formula, system, functional, remark, overall reaction energy per atom removed [eV]
α-AlF3(01-12) at its sixfold site, "reaction Al* + 3 F* + Hacac(g) → Al vacancy + AlF2(acac)(g) + HF(g) at a top Al atom (originally bonded to 6 F), 1.92 nm² cell", RPBE//r²SCAN+rVV10, r2SCAN+rVV10 missed its lab check on which materials etch, 2.43
F-terminated m-ZrO2(-111) (18.0 F nm⁻²), "reaction Zr* + 4 F* + THF(g) → Zr vacancy + ZrF4(THF)(g) at a top Zr atom (originally bonded to 6 F; already out on the surface, 6.4 Å from its lattice site), rebuilt surface, 1.33 nm² simulation cell", rev-vdW-DF2//r²SCAN+rVV10, "not checked against measurements; the surface has many rebuilt forms, and lower ones may exist; the surface is metastable, as it has a lower form", 1.12